Computed values

Formula & Symmetry & Case & Functional & Remark & Result \\
\hline
single interstitial Ru atom in a-LaAlO$_{3}$ & - & electron chemical potential at midgap & HSE06 on r²SCAN geometries & not checked against measurements; a learned potential made the glass & most stable charge state 2 e \\
normal O site near the interface of an amorphous Al$_{2}$O$_{3}$ film on amorphous InGa$_{3}$Zn$_{2}$O$_{8}$ & - & 3.9 Å into the amorphous InGa3Zn2O8 from interface 2, total charge +1, reaction: O-H → H on another O, sought towards the channel's middle & r²SCAN & one path at one site in one model; not checked against measurements & forward barrier 0.18 eV; reverse barrier 0.85 eV; reaction energy (final less initial state) -0.67 eV \\
ZnGaInO$_{4}$ & P2/m, no. 10 & F$_{O}$-N$_{O}$ associate, cation-ordered supercell, global-minimum configuration found per charge state & DD-r²SCAN & the pair may not be bound; the supercell may bias an open shell's anisotropy; not checked against measurements & lowest principal value of the elastic dipole (positive if it expands the crystal) (charge +3, Fermi level at the valence band top) 9.2 eV; middle principal value of the elastic dipole (positive if it expands the crystal) (charge +3, Fermi level at the valence band top) 15.9 eV; highest principal value of the elastic dipole (positive if it expands the crystal) (charge +3, Fermi level at the valence band top) 31.4 eV \\
gas-phase oxidative addition of H$_{2}$O to Ir(CH$_{2}$CHCH$_{2}$)(CO)$_{3}$ to form IrH(CH$_{2}$CHCH$_{2}$)(OH)(CO)$_{3}$ & - & - & PW6B95-D3(BJ)//ωB97X-D3(BJ) & the same calculation in ωB97M-V missed its lab check on activation energies & activation enthalpy at 298 K (from separated reactants, singlet path) 192.4 kJ/mol \\
the reaction CH3C(CH2)O* + O* → CH3C(CH)O* + OH* on Ru(0001) & - & - & r²SCAN+rVV10//rev-vdW-DF2 & the same calculation in rev-vdW-DF2 missed its lab check & activation barrier from the separately adsorbed reactants 1.39 eV \\
amorphous Al$_{2}$O$_{3}$ surface bearing 7.2 OH groups per nm² & - & reaction Si(nBu)(OH)3 → C4H11O3Si* + H* (by O-H scission; Si(nBu)(OH)3 = butyltrihydroxysilane), surface cell area 1.11 nm², p = 10 Pa & transition-state theory on rev-vdW-DF2//r²SCAN+rVV10 & this method missed its lab check on sticking probabilities; crowded by its periodic images; one patch of a glass that a learned potential made; the slab has a lower form & log10 of the rate constant of the reaction from the adsorbed state in s⁻¹ (250 °C) 9.0 \\
CHF$_{3}$ on mono-Cl-terminated Si(100)-(2×1), both dimer atoms carrying one Cl each & - & undissociated, 0.85 molecules/nm² & ωB97M-V//r²SCAN+rVV10 & not checked against measurements & adsorption energy (negative if bound) -0.19 eV \\
clean (001) surface of C54-type TiSi$_{2}$ & - & reaction MoO2Cl2 → MoOCl2* + O* at a full inhibitor layer of butanal (bound by butanal → C4H7O* + H*; 3.8 per nm²), in-plane cell area 1.57 nm² & rev-vdW-DF2//r²SCAN+rVV10 & not checked against measurements; other bonds change too; the inhibitors move aside, over an unknown barrier; the slab has a lower form & reaction energy (from the separated reactants to the adsorbed products) -2.14 eV \\
otherwise clean Si(001)-2×1, with its top three layers of Ge & - & reaction H* + H* → H2(g) (recombinative desorption) at the two atoms of one dimer (Ge-H and Ge-H), in-plane supercell area 2.36 nm² & transition-state theory on r²SCAN+rVV10 & this method missed its lab check on barriers; a higher saddle may lie on the way; other bonds change too; the surface rearranged as it relaxed & log10 of the rate constant of crossing the barrier in s⁻¹ (400 °C) -0.6; log10 of the rate constant of crossing the barrier in s⁻¹ (600 °C) 2.7; log10 of the rate constant of crossing the barrier in s⁻¹ (800 °C) 4.7; log10 of the rate constant of crossing the barrier in s⁻¹ (1000 °C) 6.2 \\
SiOCH, modeled as methylated amorphous SiO$_{2}$ with 2.8 Si-CH$_{3}$ and 1.4 OH per nm² & - & reaction O-[C3H9Si]* + TaCl5 → O-TaCl4* + [C3H9Si]Cl at a full inhibitor layer of (dimethylamino)trimethylsilane (bound by SiMe3(NMe2) + H* → SiC3H9* + C2H7N; 0.7 per nm²), in-plane cell area 1.45 nm² & HSE06-D3(BJ)//r²SCAN+rVV10 & not checked against measurements; one patch of a glass that a learned potential made; the slab may have a lower form & transition-state energy (relative to the separated reactants) 1.16 eV; activation barrier (from the adsorbed state) 1.88 eV; reaction energy (from the separated reactants to the adsorbed products) -0.91 eV; reaction energy (from the separated reactants to the separated products) -0.28 eV \\
H + Sc system (two neutral atoms in free space) & - & lowest-energy spin-unrestricted solution found & scalar-relativistic r²SCAN & - & expectation value of S² (0.05 Å apart) 6.00; expectation value of S² (0.07 Å apart) 6.00; expectation value of S² (0.1 Å apart) 6.00; expectation value of S² (0.125 Å apart) 6.00; expectation value of S² (0.15 Å apart) 6.00; expectation value of S² (0.2 Å apart) 2.19 \\
TaN(100) (cubic, clean, distorted) & - & O atom (bonded to C, and to Ta of the surface; O-C 1.28 Å, O-surface Ta 2.10 Å; one of 2 alike) of intact adsorbed Mo(CO)6, coverage = 0.65/nm2 & RPBE ΔSCF on r²SCAN+rVV10 geometries & not checked against measurements; the thin slab distorts; the surface is metastable, as it has a lower form; the slab is probably too thin, so it may be 0.4 eV off & core-level O 1s binding-energy shift (relative to O bonded to C in gaseous hexacarbonylmolybdenum, after adding the adsorbate-free surface's work function) -4.79 eV \\
PtCoO$_{2}$ delafossite & - & at the r2SCAN equilibrium geometry & r²SCAN with spin–orbit coupling + Boltzmann transport with a constant mean free path & not checked against measurements & transverse orbital magnetoresistance Δρ/ρ (averaged over three axes, with field times mean free path at 100 T nm) 0.23 %; transverse orbital magnetoresistance Δρ/ρ (averaged over three axes, with field times mean free path at 1000 T nm) 14 %; longitudinal orbital magnetoresistance Δρ/ρ (averaged over three axes, with field times mean free path at 100 T nm) 0.055 %; longitudinal orbital magnetoresistance Δρ/ρ (averaged over three axes, with field times mean free path at 1000 T nm) 1.0 % \\
SiMe2(NMe2)2 adsorbed on bare bixbyite In2O3(111) & - & undissociated, 0.56 molecules/nm² & HSE06-D3//r²SCAN+rVV10 & not checked against measurements & adsorption energy (negative if bound) -1.82 eV \\
amorphous Ta$_{2}$O$_{5}$ bearing 4.7 OH groups per square nanometer & - & surface O atom (bonded to H and Ta, and to Al of the adsorbate; 2.2 Å below the adsorbate-free surface's top heavy atom) beside the adsorbed product of the step O-H* + AlMe3 → O-AlMe2* + CH4, coverage = 0.79/nm2 & r²SCAN+rVV10 & one small patch, and a learned potential made the glass; the surface is metastable, as it has a lower form; the product may have lower forms & bond length O-H 0.96 Å; bond length O-Ta 2.13 Å; bond length O-Al (to the adsorbate) 1.88 Å \\
As$_{2}$Se$_{3}$ & C2/m, no. 12 & Zn$_{As}$, Wyckoff letter i, multiplicity 4, first shell of 6 Se, mean neighbour distance 2.68 Å, atoms exchanged with the pure elements & r²SCAN+rVV10 with HSE06 band edges & not checked against measurements & formation energy with Fermi level in mid gap -0.96 eV; most stable charge with Fermi level in mid gap -1 e \\
gaseous Ru(EtCp)Me & - & name: (ethylcyclopentadienyl)(methyl)ruthenium & B2GP-PLYP-D3(BJ)//ωB97X-D3(BJ) & not checked against measurements; a ground state's spin is unsure & adiabatic electron affinity 0.32 eV; anion vertical detachment energy 0.63 eV \\
a single Rh adatom on one layer of pseudomorphic Ir on Rh(111) & - & - & RPBE & the same calculation in r2SCAN+rVV10 missed its lab check on metal adatoms; the added element's arrangement is assumed & adsorption energy from the free atom (negative if bound) -4.070 eV \\
wurtzite GaN & - & F$_{N}$-F$_{N}$ associate, net charge +2 e & r²SCAN & - & Bader charge of Ga (one atom 3.3 Å from the defect's centre) 1.09 e; Bader charge of N (one atom 3.5 Å from the defect's centre) -1.59 e; Bader charge of Ga (one atom 3.8 Å from the defect's centre) 1.65 e; Bader charge of N (one atom 4.2 Å from the defect's centre) -1.60 e; Bader charge of N (one atom 4.3 Å from the defect's centre) -1.60 e; Bader charge of N (one atom 4.9 Å from the defect's centre) -1.60 e \\
bare Mo(110) & - & surface Mo atom (bonded to 10 Mo, and to Ru of the adsorbate; level with the adsorbate-free surface's top heavy atom; one of 2 alike) beside intact adsorbed RuCp2, coverage 0.89 per nm² & PBEsol ΔSCF on r²SCAN+rVV10 geometries & its lab check passed, but had no case like this; partly dissociated, with a bond stretched by over 18% & core-level Mo 3d5/2 binding energy (from the Fermi level, calibrated to one measured line) 227.84 eV; core-level Mo 3d5/2 binding-energy shift (relative to the substrate's own line) -0.06 eV \\
beta-Si$_{3}$N$_{4}$ & - & Se$_{N}$, N site with Si coordination number 3 and average bond distance 1.74 Å, supercell moment 0 μB for charge -1, 1 μB for charge -2, metastable atomic arrangement for charge -1 & r²SCAN & it has rearranged away from the named sites; one charge is never the lowest (negative U); from an extrapolated curve; such barriers missed their lab check, and real ones can be far lower & classical capture barrier from the configuration-coordinate curves (electron capture at charge -1) 0.02 eV \\
gaseous CoS2 & - & name: cobalt disulfide & ωB97M-V//ωB97X-D3(BJ) & a ground state's spin is unsure & S 3p share of the extra electron's orbital in the relaxed anion 95 %; share of the extra electron's orbital in the relaxed anion that lies outside the free atoms' occupied shells 5 %; root-mean-square radius of the extra electron's orbital in the relaxed anion 2.3 Å \\
slab model of the orthorhombic Pca21 HfO$_{2}$ (101) surface (free-standing, 8 cation layers) & - & polar c axis, 3 O adsorbed as peroxide per 36 Å² cell on each surface & r²SCAN+rVV10 & not checked against measurements; it may have no barrier to the lower form; only metastable & mean bond length of peroxide O bound to 3 cations (at the polarization's negative face) 2.17 Å; mean Bader charge of peroxide O bound to 3 cations (at the polarization's negative face) -0.79 e \\
Ir(EtCp)(cod) adsorbed on Ir(111) precovered with 7.4 O per nm² & - & 1.61 nm² cell, cod: 1,5-cyclooctadiene & rev-vdW-DF2 & includes a transfer of charge that depends on the cell, and is probably overstated & net Bader charge on the adsorbate 0.52 e; work function change on adsorption -1.52 eV; highest harmonic wavenumber of the adsorbate 3157 cm-1 \\
Cu(100) with Mn in a quarter of its top layer & - & - & PBEsol & the added element's arrangement is assumed & d-band centre of top-layer Cu relative to the Fermi level -2.59 eV; d-band centre of top-layer Mn relative to the Fermi level -0.94 eV \\
GaAs & F-43m & ordered alloy with S on 1 of 8 As sites, neutral Ga8As7S cell of symmetry F-43m, in tension along [111], other stresses relaxed & r²SCAN & - & distance between the Ga-S neighbours that the load stretches most (at 11.2% tensile strain) 3.025 Å; distance between the Ga-S neighbours that the load stretches most (at 11.9% tensile strain) 3.078 Å; distance between the Ga-S neighbours that the load stretches most (at 12.5% tensile strain) 3.248 Å; distance between the Ga-S neighbours that the load stretches most (at 15% tensile strain) 3.750 Å \\
4H-SiC & P63mc & Mo on Si's site, on the quasi-cubic site of Si, net spin 2 μB at charge 0 and 3 μB at charge -1 & DD-r²SCAN & the spin is unsure; such barriers missed their lab check, and real ones can be far lower & classical capture barrier from the configuration-coordinate curves (electron capture at charge 0) 0.00 eV; Marcus capture barrier (electron capture at charge 0) 0.00 eV \\
formation of CCCC* and C2* from open-chain C6* on NiAl(110) terminated with both Al and Ni atoms & - & chain-C6: a chain of bare carbon atoms & RPBE//rev-vdW-DF2 & - & activation barrier from the adsorbed reactant 1.53 eV \\
gaseous InEtCl & - & name: chloro(ethyl)indium & ωB97M-V//ωB97X-D3(BJ) & not checked against measurements & vertical ionization energy 7.75 eV; adiabatic ionization energy 6.82 eV; vertical electron affinity 1.63 eV; adiabatic electron affinity 2.05 eV; anion vertical detachment energy 2.28 eV \\
Ir2Al9 & P21/c & r2SCAN structure, axes a < b < c & LAK + Boltzmann transport with a constant mean free path & the same calculation in r2SCAN missed its lab check & apparent carrier density from the size of the mean Hall coefficient at 295 K 2.56 ×10²² cm⁻³; Hall mobility at 295 K per nm of mean free path 0.817 cm²/(V s) \\
gas-phase ion-pair formation e⁻ + SnCl3(StBu) → SnCl2(StBu)⁺ + Cl⁻ + e⁻ & - & - & B2GP-PLYP-D3(BJ)//ωB97X-D3(BJ) & not checked against measurements & thermochemical threshold energy at 0 K 7.57 eV \\
an isolated pair of neutral Te and Lu atoms & - & lowest electronic state found & scalar-relativistic r²SCAN & - & highest occupied orbital energy (0.9 Å apart) -4.21 eV; highest occupied orbital energy (1 Å apart) -4.35 eV; highest occupied orbital energy (1.1 Å apart) -4.48 eV; highest occupied orbital energy (1.2 Å apart) -4.11 eV; highest occupied orbital energy (1.3 Å apart) -3.44 eV; highest occupied orbital energy (1.4 Å apart) -4.03 eV \\